initial intermediate in aqueous-phase Ge–Sn bond breaking by HF in the GeH$_{2}$(OH)–SnH$_{3}$ cluster model of GeSn, 3 further explicit waters, etchant at 1 mol/L, associative path; at this point: adduct
functional: B3LYP-D4/C-PCM
Ge(central)–Sn(leaving) bond length: 2.614 Å
Ge–F distance to the incoming group: 1.905 Å
angle subtended at the central atom by the added group and the leaving group: 98 deg

third intermediate in the aqueous cleavage of the Ge-Sn bond of GeF3-SnH3 (a cluster model of GeSn) by HF, 3 further explicit waters, etchant at 1 mol/L, associative path; at this point: with the bond broken and a new group on the center
functional: B3LYP-D4/C-PCM
Ge(central)–Sn(leaving) bond length: 4.808 Å
Ge–O distance to the incoming group: 1.927 Å
angle subtended at the central atom by the added group and the leaving group: 52 deg

TS2 of the aqueous Ge(OH)$_{3}$-SnH$_{3}$ + H2O reaction (Ge–Sn cleavage, cluster model of GeSn), 3 further explicit waters, in pure water, associative path; at this point: Ge-Sn breaks
functional: B3LYP-D4/C-PCM
Ge(central)–Sn(leaving) bond length: 3.569 Å
imaginary frequency magnitude: 45 cm-1

third transition state in the aqueous cleavage of the Ge-Sn bond of GeF3-SnH3 (a cluster model of GeSn) by water, 3 further explicit waters, in pure water, associative path; at this point: H transfer
functional: B3LYP-D4/C-PCM
Ge(central)–Sn(leaving) bond length: 5.431 Å
imaginary frequency magnitude: 574 cm-1

the first intermediate in the aqueous cleavage of the Ge-Sn bond of GeH2(OH)-SnH3 (a cluster model of GeSn) by HF2⁻, 3 further explicit waters, etchant at 1 mol/L, direct path with no adduct; at this point: with the bond broken and a new group on the center
functional: B3LYP-D4/C-PCM
Ge(central)–Sn(leaving) bond length: 4.028 Å
Ge–F distance to the incoming group: 1.800 Å
angle subtended at the central atom by the added group and the leaving group: 162 deg

fourth intermediate in the aqueous oxidation of the Ge-Sn bond of GeF3-SnH3 (a cluster model of GeSn) by peracetic acid, 3 further explicit waters, etchant at 1 mol/L, multistep oxidation; at this point: with the bond broken and nothing in its place
functional: B3LYP-D4/C-PCM
Ge(central)–Sn(leaving) bond length: 5.615 Å

reaction intermediate for Ge–Sn bond cleavage by F⁻ in GeH$_{2}$(OH)-SnH$_{3}$ (GeSn cluster model) in aqueous solution, 3 further explicit waters, etchant at 1 mol/L, direct path with no adduct; at this point: with the bond broken and a new group on the center
functional: B3LYP-D4/C-PCM
Ge(central)–Sn(leaving) bond length: 3.814 Å
Ge–F distance to the incoming group: 1.864 Å
angle subtended at the central atom by the added group and the leaving group: 174 deg

2nd TS for Ge-Sn cleavage with OH⁻(aq) as the etching species and the GeF$_{3}$-SnH$_{3}$ cluster standing in for GeSn, 3 further explicit waters, etchant at 1 mol/L, associative path; at this point: Ge-O forms and Ge-Sn breaks
functional: B3LYP-D4/C-PCM
Ge(central)–Sn(leaving) bond length: 3.751 Å
imaginary frequency magnitude: 47 cm-1
internuclear distance of the nascent Ge–O bond: 1.902 Å
∠(incoming group···central atom–leaving group): 71 deg

the first transition state in the aqueous oxidation of the Ge-Sn bond of Ge(OH)3-SnH3 (a cluster model of GeSn) by peracetic acid, 3 further explicit waters, etchant at 1 mol/L, multistep oxidation; at this point: Sn-O forms and Ge-Sn breaks
functional: B3LYP-D4/C-PCM
Ge(central)–Sn(leaving) bond length: 2.903 Å
imaginary frequency magnitude: 111 cm-1

the first intermediate in the aqueous oxidation of the Ge-Sn bond of GeF3-SnH3 (a cluster model of GeSn) by peracetic acid, 3 further explicit waters, etchant at 1 mol/L, multistep oxidation; at this point: with the bond whole
functional: B3LYP-D4/C-PCM
Ge(central)–Sn(leaving) bond length: 2.993 Å

third transition state in the aqueous cleavage of the Ge-Sn bond of GeF3-SnH3 (a cluster model of GeSn) by F⁻, 3 further explicit waters, etchant at 1 mol/L, associative path; at this point: Ge-Sn breaks
functional: B3LYP-D4/C-PCM
Ge(central)–Sn(leaving) bond length: 3.995 Å
imaginary frequency magnitude: 50 cm-1

the intermediate in the aqueous cleavage of the Ge-Sn bond of GeH2(OH)-SnH3 (a cluster model of GeSn) by water, 3 further explicit waters, in pure water, direct path with no adduct; at this point: with the bond broken and a new group on the center
functional: B3LYP-D4/C-PCM
Ge(central)–Sn(leaving) bond length: 4.321 Å

TS3 for Ge–Sn bond cleavage in GeF$_{3}$-SnH$_{3}$ (GeSn cluster model) by aqueous OH⁻, 3 further explicit waters, etchant at 1 mol/L, associative path; at this point: H transfer
functional: B3LYP-D4/C-PCM
Ge(central)–Sn(leaving) bond length: 4.886 Å
imaginary frequency magnitude: 346 cm-1